Computed values

When a 2D form of PtSe2 (uniaxial ΔL/L_0 = +2% along the in-plane direction orthogonal to a shortest lattice vector) is calculated with DFT (PBEsol), the electron affinity is 4.39 eV.
When a 2D form of GaS (uniaxial ΔL/L_0 = +6% along the in-plane direction orthogonal to a shortest lattice vector) is calculated with DFT (PBEsol), the electron affinity is 4.08 eV.
When a 2D form of ordered Ge0.5Sn0.5SSe (-1.2% uniaxial strain along the shortest lattice vector) is calculated with DFT (PBEsol), the electron affinity is 5.52 eV.
We ran DFT (PBE) on a 2D form of GeSe (under an in-plane biaxial strain of +3%) and found that its electron affinity is 3.60 eV.
We ran optB88-vdW on a 2D form of Bi2Te3 and found that its electron affinity is 4.62 eV.
We ran revPBE+D3(BJ) on a sheet of Bi5SbSeTe8 and found that its electron affinity is 4.47 eV.
When a 2D form of ordered ZrS1.25Se0.75 (under an in-plane biaxial strain of +0.8%) is calculated with DFT-LDA, the electron affinity is 5.49 eV.
When a 2D form of InSb2ScSe6 is calculated with HSEsol (remark: doubtful), the electron affinity is 4.51 eV.
We ran DFT (PBEsol) on a 2D form of Mo2S6W and found that its electron affinity is 4.09 eV.
We ran r2SCAN meta-GGA on a 2D form of ordered InTe0.5Se0.5 (under an in-plane biaxial strain of +2.25%) (remark: doubtful) and found that its electron affinity is 4.31 eV.
When a 2D form of Hf2S6Ti is calculated with DFT (PBEsol), the electron affinity is 5.59 eV.
We ran DFT (PBE) on a 2D form of ordered In0.5Ga0.5Se and found that its electron affinity is 4.36 eV.
When a 2D form of BiSbTe3 (under an in-plane biaxial strain of +3%) is calculated with PBE+D3(BJ), the electron affinity is 4.75 eV.
We ran DFT (PBEsol) on a 2D form of STeW (under an in-plane biaxial strain of +1%) (remark: doubtful) and found that its electron affinity is 3.13 eV.
When a 2D form of OSn is calculated with HSE06@PBE, the electron affinity is 2.72 eV.
When a 2D form of MoTe2 (under an in-plane biaxial strain of -0.5%) is calculated with DFT-LDA, the electron affinity is 3.90 eV.
We ran DFT (PBEsol) on a 2D form of Bi2S4Zn and found that its electron affinity is 4.87 eV.
We ran DFT (PBE) on a 2D form of ordered W0.5Mo0.5SSe and found that its electron affinity is 3.88 eV.
We ran HSE06@PBE on a 2D form of HfSSe and found that its electron affinity is 4.59 eV.
When a 2D form of BiS3Sb is calculated with HSE03 (remark: doubtful), the electron affinity is 5.08 eV.
When a 2D form of SeTeW is calculated with r2SCAN meta-GGA (remark: doubtful), the electron affinity is 3.32 eV.
We ran PBE0@PBE on a 2D form of ordered Hf0.5Zr0.5S2 (under an in-plane biaxial strain of +3%) and found that its electron affinity is 4.25 eV.
When a 2D form of HgS2SbSe is calculated with HSE06@PBE, the electron affinity is 4.52 eV.
When a 2D form of Hf3S4Se2 (uniaxial ΔL/L_0 = -1% along the in-plane direction orthogonal to a shortest lattice vector) is calculated with PBE0@PBE, the electron affinity is 4.39 eV.
When a 2D form of SSn (keeping the SnSe lattice) is calculated with DFT-LDA, the electron affinity is 3.71 eV.
We ran AM05 on a 2D form of ordered PbS0.5Se0.5 (remark: doubtful) and found that its electron affinity is 2.99 eV.
When a sheet of Bi2S3 is calculated with HSE06@PBE, the electron affinity is 5.19 eV.
We ran PW91 on a sheet of Sn4S5Se3 (+1% uniaxial strain in its plane, at right angles to a shortest lattice vector, other dimensions held) (remark: doubtful) and found that its electron affinity is 5.15 eV.
When a 2D form of BiSbSe2Te (under an in-plane biaxial strain of +1%) is calculated with SCAN, the electron affinity is 5.01 eV.
When a 2D form of ordered W0.5Mo0.5Se2 (keeping the WMoS4 lattice) is calculated with LAK, the electron affinity is 3.63 eV.
When a sheet of MoS3 is calculated with HSE03, the electron affinity is 5.25 eV.
When a 2D form of CdI2 (under an in-plane biaxial strain of +1%) is calculated with DFT-LDA, the electron affinity is 4.04 eV.